Simulation summary

With DFT-HSE06, we obtain for Zr4AlAsN2 (P-6m2, no. 187) a formation energy per atom of -1.33 eV/atom.

With N12, we obtain for La2ScCu (P4mm, no. 99) a mean atomic volume of 26.6 Å³/atom.